| crystal | symmetry | system | theory | remark | result |
|---|---|---|---|---|---|
| Fe | Im-3m | cleavage through a sheet of Sb on Fe sites in the (100) plane, 3.22 Sb per nm² or 1 per 4 primitive cells of the plane, neutral cell, cut between atomic planes 1.39 Å apart | r²SCAN+rVV10 on rescaled PBEsol geometries | not checked against measurements | rigid-block cohesive strength estimated at the separation of maximum traction in PBEsol 28.2 GPa |
| amorphous indium gallium zinc oxide with an atomic ratio of In:Ga:Zn = 2:1:3 | - | Zn atom (bonded to 4 O; 1.77 Å from the defect) at an O vacancy (charge +2; the missing O was bonded to 2 In and 2 Zn; nearest metals Zn at 1.8 Å, In at 2.6 Å, Zn at 2.6 Å, In at 2.7 Å and In at 3.4 Å) | DFT-r2SCAN | not checked against measurements; a learned potential made the glass; includes a lasting rearrangement of the glass; without the cell's charged background, about 0.2 eV higher per unit of positive charge; with the core hole its sign may differ | Zn 1s binding energy shift in the initial-state approximation, relative to the Zn mean in the pristine film 0.23 eV; Zn 1s binding energy shift without final-state effects, relative to the same atom in the absence of the defect 0.03 eV |
| hydroxyl-terminated monoclinic HfO2(-111) with 2.3 terminal and 2.3 bridged OH per nm² | - | band of the O-H stretch of hydrogen-bonded OH bonded to two Hf (the lower in wavenumber of 2 such; one mode per cell) at the reacting site after the step O-H* + MoF6 → O-MoF5* + HF, simulation cell of 1.3 nm² | DFT-PBEsol | not checked against measurements; other bonds also changed, which the equation doesn't show; the product may have lower forms | per-cell infrared absorption intensity for light polarized normal to the surface 40 km/mol |
| intermediate in the gas-phase exchange of ligands between TaF5 and In(CH3)3 to give Ta(CH3)F4 and In(CH3)2F | - | singlet, with both the reactant and the product bonds | r²SCAN-D4//ωB97X-D3(BJ) | not checked against measurements | H − H(separated reactants) at 298 K -75.4 kJ/mol |
| amorphous indium gallium zinc oxide with an atomic ratio of In:Ga:Zn = 1:4:1 | - | O atom (bonded to 3 Ga; 3.45 Å from the defect) at interstitial H (charge +1; as a hydroxyl; nearest metals Ga at 2.3 Å, Zn at 2.4 Å, Zn at 2.4 Å, Ga at 2.7 Å and Ga at 3.0 Å) | DFT-r2SCAN | such values missed their lab check; a learned potential made the glass | nuclear quadrupole coupling constant C_Q of ¹⁷O 5.57 MHz; EFG asymmetry parameter η 0.22 |
| cubic GaAs | - | interstitial cobalt atom, charge state +1, 2 unpaired electrons, free-carrier scattering neglected | r²SCAN + T-matrix and Boltzmann transport | this method missed its lab check on dopants that give free carriers; the defect's scattering is probably a little low; leaves out scattering by the defect's spin or reorientation | defect concentration for a 10% reduction in lattice thermal conductivity at 300 K 2.6e+19 per cm³; defect concentration for a 50% reduction in lattice thermal conductivity at 300 K 3.9e+20 per cm³ |
| SiHCl3* → SiHCl2* + Cl* step on CoSi2(111) with Si termination and 9.0 Cl per nm² preadsorbed | - | A = 1.12 nm² | harmonic transition-state theory on r²SCAN+rVV10//rev-vdW-DF2 | the same calculation in rev-vdW-DF2 missed its lab check on clean surfaces' barriers; the surface itself rearranges; the layer rearranges into a higher form than its reference, and a lower one may exist; the barrier may be too high, as the path starts above the reactants' lowest state; the saddle has no imaginary mode on a rigid slab; may include a further rebuilding of the surface; the saddle is mainly another motion than the bond's breaking | log10 of the site-normalized backward rate constant in s⁻¹ at unit coverages, 300 °C -1.6 |
| reaction Rh(EtCp)(cod)* → Rh(EtCp)* + cod* on Rh(111) precovered with 1.3 (EtCp) per nm² | - | 1.57 nm² cell, cod: 1,5-cyclooctadiene | harmonic transition-state theory on rev-vdW-DF2 | this method missed its lab check on clean surfaces' barriers; any barrier to entering the layer is left out; DFT didn't follow the whole path; may be too fast, as any rise to the separated fragments isn't counted | log₁₀ of the reaction probability per gas-surface collision at 300 °C, without blocking by the layer -5.7 |
| single I atom on RuSi (CsCl type) (110) terminated by both Ru and Si, with 7.2 preadsorbed Cl per nm² | - | A = 0.97 nm² | rev-vdW-DF2 | the layer rearranges into a higher form than its reference, and a lower one may exist | Bader net charge Q_ads -0.16 e; Δφ on adsorption 0.00 eV; highest harmonic wavenumber of the adsorbate 132 1/cm |
| HfZrO4 | Pc, no. 7 | tungsten atom occupying a hafnium lattice site next to an interstitial hydrogen atom, total magnetic moment 1 μB for q = 0 and 2 μB for q = -1, metastable configuration at q = 0 | DD-r²SCAN | such barriers missed their lab check, and real ones can be far lower | classical barrier to electron trapping by the defect in charge state 0, from configuration-coordinate curves 0.23 eV; Marcus-theory energy barrier to electron capture, initial charge 0 0.21 eV |
| hydroxylated hexagonal La2O3(0001), with 10.0 OH per nm² | - | surface O atom (bonded to H and 2 La, and to Ti of the adsorbate; 0.1 Å above the adsorbate-free surface's top heavy atom) beside the adsorbed product of the step O-H* + Ti(NMe2)4 → O-Ti(NMe2)3* + HNMe2, coverage 0.83 per nm² | PBEsol ΔSCF on r²SCAN+rVV10 geometries | its lab check passed, but had no case like this; one of several forms of this termination; the surface is metastable, as it has a lower form; the product may have lower forms; a little less sure, as it converged slowly | BE(O 1s) relative to E_vac of the surface prior to adsorption (single-line experimental calibration) 534.54 eV |
| amorphous indium gallium zinc oxide with an atomic ratio of In:Ga:Zn = 1:3:2 | - | Zn atom (with a share of the trapped electrons; neighbours O at 1.99, 2.00 and 2.11 Å; nearest metal Ga at 2.37 Å; 1.74 Å from the defect) at an O vacancy holding one H (charge -1; as H on metal; the missing O was bonded to 2 Ga and 1 Zn; nearest metals Ga at 1.6 Å, Zn at 1.7 Å, Ga at 1.9 Å, Ga at 2.9 Å and Zn at 3.4 Å) | DFT-r2SCAN | such values missed their lab check; a learned potential made the glass; it may ionize in a larger cell; metals trap two of the electrons, and in HSE06 such forms are almost never as stable as charge +1 | ⁶⁷Zn quadrupolar coupling constant C_Q 13.1 MHz; EFG asymmetry parameter η 0.61 |
| SrTiO3 in the cubic Pm-3m structure with 6.25% of the Ti atoms replaced by Nb (1.0×10²¹ cm⁻³) | - | neutral dopants in a periodic supercell, undoped r2SCAN lattice parameters, without SOC | DFT-r2SCAN | not checked against measurements; forms that distort the whole host were lower | Fermi level relative to the conduction band minimum in the rigid-band model of the undoped host with the same number of electrons 0.151 eV; Fermi-level density of states N(E_F) for the same number of electrons in rigid host bands 1.3e+22 per eV per cm³ |
| Ar located at the Σ5 (001) twist grain boundary of bcc Mo | - | solute coverage of one atom per 0.99 nm² | DFT-r2SCAN | only its sign was checked against measurements | change in ideal work of separation per segregant atom, Rice-Wang thermodynamic model, segregant remaining at its as-fractured site (negative if embrittling) -6.35 eV; change in the Griffith work of interfacial separation due to the solute (solute left at the site where cleavage finds it) -1.02 J/m^2 |
| wurtzite ZnO with Sc on 8.33% of the cation sites and compensating vacancies on 4.17% of the cation sites | - | stress-free, one quasi-random Zn42Sc4O48 cell, single domain | DFT (LDA) | the same calculation in r2SCAN+rVV10 missed its lab check; functionals disagree widely | piezoelectric strain coefficient d33 22.6 pm/V; substrate-clamped piezoelectric response d33,f along c 11.21 pm/V |
| adatom of Cl on free-standing monolayer ZrNCl (β) | - | - | DFT-HSE06 | not checked against measurements | binding energy of the free neutral atom to the sheet (positive if bound) 0.08 eV |
| Ge monovacancy in the vicinity of the Si0.5Ge0.5(001)/SiO2 interface with Si0.5Ge0.5 epitaxially strained to Si | - | 2.1 Å into Si0.5Ge0.5 from interface no. 1, site having 2 Ge and 2 Si atoms as bonding partners | DFT-r2SCAN | one site in one model; the defect moves or rebonds away from this site; the carrier is trapped on other atoms nearby; its rebonding leaves an atom further out short of a bond; the same calculation in HSE06 missed its lab check | (-1/-2) charge transition level above the VBM of Si0.5Ge0.5 0.33 eV |
| parallel-stacked MgCl2 on top of PtSe2, halfway from AbC AbC to AbC BcA stacking | - | stacking notation starts at the bottom, capitals mark anions, common in-plane lattice imposed on the layers | HSE06-D3(BJ) on r²SCAN+rVV10 geometries | not checked against measurements | potential step ΔV (upper minus lower vacuum) 124.3 mV |
| BF3 on clean Ti(0001) | - | adsorbed as the whole molecule, 0.84 per square nanometre | r²SCAN+rVV10 | the slab's magnetism is unchecked; the slab's magnetism is probably much exaggerated; at best metastable, as a reacted form is lower in r2SCAN+rVV10 | ΔΦ 0.21 eV; modulus of the adsorbate's Hirshfeld-projected spin magnetic moment 0.21 μB |
| interfacial diffusion of Ga along the Ti-terminated Rh(111)–TiN(111) coincidence boundary | - | near-coincidence 16:13 cell, rotated through 13.9°, TiN layer under -0.4% and -0.4% in-plane strain | RPBE | the same calculation in r2SCAN missed its lab check; an idealized interface; metastable, as the host can rebuild around the defect | Arrhenius activation energy for diffusion along [-101], including any point-defect formation term 2.87 eV; Arrhenius activation energy for diffusion along [1-21], including any point-defect formation term 2.87 eV; activation energy in the easiest direction minus the bulk value -0.26 eV; Q_gb,min − Q_bulk + E_seg -0.36 eV |
| a-GaZnO (Ga:Zn = 1:1) | - | O atom (bonded to 2 Ga and 2 Zn at 1.92 to 2.14 Å) (the higher in coupling of 2 such), pristine structure from quench run 4 | DFT-r2SCAN | such values missed their lab check; a learned potential made the glass | nuclear quadrupole coupling constant C_Q of ¹⁷O 3.17 MHz; EFG asymmetry parameter η 0.58 |
| Si2H6* + F* → SiH3SiH2* + HF* on Si-terminated TaSi2(10-12) with a F precoverage of 15.7 per nm² | - | A = 1.53 nm² | rev-vdW-DF2 | this method missed its lab check on clean surfaces' barriers; the layer has a lower arrangement that the search missed; the surface itself rearranges; the layer rearranges into a lower form than its reference; the search may have missed a lower arrangement of the layer; may include a further rebuilding of the surface; it binds differently on the clean surface | change in transition-state energy from the clean surface, with both energies relative to the gas 0.88 eV |
| W-site V in amorphous Ru46W28N26 | - | averaged over the different sites | PBEsol on r²SCAN geometries | not checked against measurements; a learned potential made the glass; only 2 sites gave a value | substitution energy relative to bulk V and bulk W -0.90 eV |
| F⁻-induced Si-N bond rupture with NH4⁺ present in the Si(CH2SiH3)(OH)2-NHSiH3 cluster model of SiCN in aqueous media | - | explicit solvation by 3 extra waters, 1 molar etchant in preassociated form, associative channel | ωB97M-V/SMD//B3LYP-D4 | this method missed its lab check | product-complex free energy at 25 °C, referenced to the free reactants -5.3 kJ/mol |